First-principles data

We ran DFT-HSE06 on Sb substituting for Sn in ZnAl2SnO6 [R3] (1 in 4) and found that its lattice constant a is 5.035 Å, its cell parameter along the c axis is 13.32 Å, its mean dopant-site bond length (CN = 6) is 2.108 Å and its volume change per atom is 0.396 %.
When Cd at the Ga position (site 1 of 4) in triclinic InGa4BP6 [P1] (1 of 8 replaced) is calculated with DFT-r2SCAN, the lattice constant a is 3.802 Å, the lattice constant b is 6.602 Å, the cell parameter along the c axis is 10.24 Å, the mean dopant-site bond length (CN = 4) is 2.502 Å and the volume change per atom is 1.304 %.